First-principles data

Crystal & Space group & Theory & Magnetic moment per atom [μB/atom] \\
\hline
ZnHfN₂ & P3m1 & DFT (PBE) & 0.0 \\
La₂CI & R3̄m & r2SCAN meta-GGA & 0.0 \\
TeI & P3̄m1 & vdW-DF-cx & 0.0 \\
ZnGeAsP & I212121 & r2SCAN meta-GGA & 0.0 \\